According to GW (G₀W₀@r2SCAN), Si7N8 (Imm2) has a theoretical band gap of 3.75 eV.
According to r²SCAN, VB3 (P63/mmc) has a theoretical band gap of 0.00 eV.
At the r²SCAN level, Lu2Mg7 (R3m) shows a theoretical band gap of 0.00 eV.
According to HSE06, ZrW2O8 (P213) has a theoretical band gap of 5.20 eV. When ZrW2O8 (P213) is measured, the band gap is 4.0 eV (powder).